Computed values

formula; space group; system; functional; remark; result
SiH2(NEt2)2 adsorbed on bare Co(0001); -; intact molecule, surface coverage 0.68 nm^-2; r2SCAN+rVV10; at best metastable, as a reacted form is lower in r2SCAN+rVV10; "net atoms-in-molecules (Bader) charge on the adsorbate -0.07 e; adsorbate-induced work function change -1.13 eV; absolute Hirshfeld spin moment of the adsorbate 0.09 Bohr magnetons"
bare Si(100), with buckled dimers (p(2×2)); -; "C atom (in C5H7O; bonded to 2 C, and to Si of the surface) of reacted acetylacetone (enol) (split into C5H7O (on Si) and OH (on Si)), coverage 0.85 per nm²"; PBEsol ΔSCF on r2SCAN+rVV10 geometries; "not checked against measurements; other products may be lower; less sure, as electrons probably drifted into a level that the hole pulls down"; C 1s core-level shift relative to C bonded to O and 2 C in gas-phase Hacac (heavy-atom neighbors at 1.31, 1.38 and 1.49 Å) -3.70 eV
4H-SiC; P6_3mc, #186; silicon vacancy (V_{Si}), 4H polytype, charge -2, spin 1, on the quasi-cubic site of Si, about Cs symmetry, nucleus: Si with 4 C at 1.83 to 1.90 Å, 1.83 Å from the atom with the most spin; HSE06 hybrid DFT; "not fully relaxed; the isotropic part lacks core polarization"; "²⁹Si A-tensor principal component of least magnitude 14.5 MHz; intermediate-magnitude principal value of the ²⁹Si hyperfine tensor 14.9 MHz; ²⁹Si principal hyperfine coupling constant of largest magnitude 15.6 MHz"
O vacancy in the vicinity of the a-SiO2/a-ZrO2 interface; -; 1.2 Å into the amorphous ZrO2 from interface 1, total charge +1, reaction: H in the O vacancy → the vacancy + H on a nearby anion; r2SCAN meta-GGA; "one path at one site in one model; an end point may not be fully relaxed; may include a change elsewhere in the stack; the path dips below its start; the products have a lower arrangement; not checked against measurements"; energy of reaction (final minus initial state) 2.45 eV
zinc blende Al0.83Sc0.17N with compensating vacancies on 2.08% of the cation sites and compensating vacancies on 2.08% of the N sites; -; stress-free, one quasi-random Al39Sc8N47 cell; r2SCAN+rVV10; -; volume/cation 22.05 Å^3
formation of [In(HO2)3(H2O)3] and 2 H2O from [In(HO2)2(H2O)5]⁺ and HO2⁻ in aqueous solution; -; ligand, in any protonation state: peroxide; PBE0-D3(BJ)/SMD//B3LYP-D4 with no outer waters; "the same calculation in ωB97M-V/SMD missed its lab check; the method's mean absolute error on like measurements is 8.8 log units"; log10 of the association constant at 25 °C 16.8
reaction Ru(Me-amd)* + H* → Ru* + HMe-amd* on Al-terminated RuAl(100); -; HMe-amd: N,N'-dimethylacetamidine, Me-amd: N,N'-dimethylacetamidinate; r2SCAN+rVV10//rev-vdW-DF2; this method puts whole depositions too far uphill; reaction energy for separately adsorbed reactants and products 0.00 eV
In-Ga-Zn oxide (amorphous, 5:1:3 metal atomic ratio); -; "O atom (bonded to 2 In and 1 Ga; 2.87 Å from the defect) at an O vacancy holding one H (charge +1; as H on metal; the missing O was bonded to 2 In and 1 Zn; nearest metals In at 2.1 Å, In at 2.1 Å, Zn at 2.2 Å, In at 3.2 Å and Zn at 3.2 Å)"; r2SCAN meta-GGA; "not checked against measurements; a learned potential made the glass; without the cell's charged background, about 0.2 eV higher per unit of positive charge; with the core hole its sign may differ"; "initial-state ΔBE(O 1s) vs. the O mean in the defect-free film 0.46 eV; ΔEB(O 1s, initial state) with respect to the same site in the defect-free cell 0.21 eV"
the aqueous cleavage of the Si-O bond of SiF3-OSi(OH)3 (a cluster model of SiO2) by water (helped by NH4⁺); -; 3 further explicit waters, etchant at 1 mol/L, associative path; ωB97M-V/C-PCM//B3LYP-D4; this method missed its lab check; "Gibbs free energy barrier at 25 °C (largest rise from the reactants or any preceding minimum) 48.6 kJ/mol; log10(k_Eyring/s⁻¹) per bond at 25 °C with 1 mol/L etchant 4.3"
gas-phase reaction Pt(dmp)2 → Pt(dmp) + dmp; -; dmp: 3-dimethylaminopropyl; ωB97M-V//PBE0-D3(BJ); not checked against measurements; "bond-breaking enthalpy at 298 K 423.3 kJ/mol; reaction free energy at 298 K and 1 bar 347 kJ/mol; reaction free energy at 500 K and 1 bar 294 kJ/mol; reaction free energy at 700 K and 1 bar 242 kJ/mol"
an extra Cu atom in amorphous La2Si2O7; -; charge +1, mean over cells; r2SCAN meta-GGA; a learned potential made the glass; "Bader atomic charge of Cu at the TS of the hop 0.69 e; transition-state total magnetic moment for migration 0 Bohr magnetons; minimum Cu–neighbour separation at the saddle point of the migration path 1.90 Å; E_strain(TS) of the amorphous host, migration 1.19 eV"
gaseous pentamethylcyclopentadiene (C5Me5H); -; "C atom (bonded to 3 H and C; C-C 1.49 Å; the lower in binding energy of 2 such; one of 2 alike), free gas-phase molecule"; HSE06 ΔSCF on r2SCAN+rVV10 geometries; -; "C 1s XPS binding energy on the vacuum scale with single-line experimental calibration 290.36 eV; XPS chemical shift of C 1s vs. C bonded to 4 H in CH4(g) -0.48 eV"
N2O on Ir(111) with one fcc-hollow O per four surface Ir atoms in a (2×2) arrangement; -; coverage 0.98 per nm², reacted: split into N2 (on Ir) and O (on Ir), 1 N-O bond opened; r2SCAN+rVV10; "not checked against measurements; other products may be lower"; adsorption energy of the reacted state relative to the gas-phase molecule (negative if exothermic) -2.41 eV
AlN; -; hydrogen–oxygen defect pair (H_{i}–O_{N}), charge +1, spin 1/2, about Cs symmetry, nucleus: Al with 3 N at 1.87 to 1.89 Å, 1 H at 1.96 Å and 1 O at 1.98 Å, 1.96 Å from the atom with the most spin, mean of 2 alike; HSE06 hybrid DFT; "this charge is never the stable one; the isotropic part lacks core polarization"; "smallest-magnitude principal value of the ²⁷Al hyperfine tensor -23.0 MHz; intermediate-magnitude principal component of A(²⁷Al) -28.8 MHz; principal ²⁷Al hyperfine coupling of largest magnitude -29.7 MHz"
W(110) (clean surface); -; "reaction Hf(OiPr)4 → Hf(OiPr)3* + OiPr* (Hf(OiPr)4 = tetraisopropoxohafnium) at a full inhibitor layer of acetic acid (bound by AcOH → C2H3O2* + ½ H2; 7.4 per nm²), less one molecule per cell,, 1.48 nm² supercell"; r2SCAN+rVV10; the inhibitors move aside, over an unknown barrier; "Hf–O distance of the forming or breaking bond in the activated complex 2.79 Å; O–W distance of the forming or breaking bond in the activated complex 3.35 Å"
amorphous HfO2 with 6.7 OH per nm²; -; "HfCl4 adsorbed on a full inhibitor layer of pyrrole (bound by pyrrole + OH* → C4H4N* + H2O; 3.3 per nm²), less one molecule per cell,, 1.19 nm² cell"; transition-state theory on r2SCAN+rVV10; "not checked against measurements; one patch of a glass that a learned potential made; with estimated vibrations"; "activation energy of non-dissociative desorption at 250 °C (Arrhenius) 2.23 eV; log10 of the pre-exponential for desorption of the adsorbed molecule without reaction, in s⁻¹, at 250 °C 17.4; log10 of the molecular desorption rate constant in s⁻¹ at 150 °C -9.1; log10 of the molecular desorption rate constant in s⁻¹ at 250 °C -4.0; log10 of the molecular desorption rate constant in s⁻¹ at 350 °C -0.6"